compound  symmetry  case  measured  method  result
KCo$_4$O$_8$  P2$_1$/m  -  -  HSE06  calculated band gap E$_g$ 1.51 eV
NaZnN  Cmme  -  -  r²SCAN  ρ 3.78 g/cc; energy of cohesion 2.53 eV/atom
Ca2PdGe2  C2/m  -  -  r²SCAN  ΔE$_f$ -0.80 eV/atom
Sr2ScUO6  I4/m  -  -  PBE  magnetic moment per atom 0.10 μ_B/atom
molybdenum antimonide (Mo$_3$Sb$_7$)  Im$\bar{3}$m  -  -  r²SCAN  V/N 22.3 Å3/atom
Ca2VBr3Cl3  P2/m  -  -  PBE  ΔE$_f$ -1.83 eV/atom
calcium disilicide (CaSi$_2$)  I4$_1$/amd  -  CaSi2 (C12, R-3m): formation enthalpy -151 kJ/mol (298 K)  r²SCAN  ΔE$_f$ -0.40 eV/atom
ZnMnF$_4$  I4$_1$md  -  -  r2SCAN+U  mean altermagnetic spin-splitting energy ⟨ΔE⟩ 0.064 eV
MgCrN$_2$  P6$_3$/mmc  non-spin-polarized  -  r²SCAN  ΔE$_f$ -0.81 eV/atom
Pb$_2$Ni$_2$F$_{15}$  P1  -  -  r²SCAN  highest magnetic moment on any atom 0.87 μ_B; μ_0M_s 0.00 T
Rb$_3$W$_2$Cl$_9$  P6$_3$/mmc  -  -  HSEsol  calculated band gap E$_g$ 2.04 eV
Fe$_2$WGa  Fm$\bar{3}$m  -  -  r²SCAN  highest magnetic moment on any atom 2.05 μ_B; μ_0M_s 0.00 T; magnitude of the spin polarization at the Fermi level 0.0 %; energy gain of the FM state over the most stable alternative spin configuration -245 meV per magnetic atom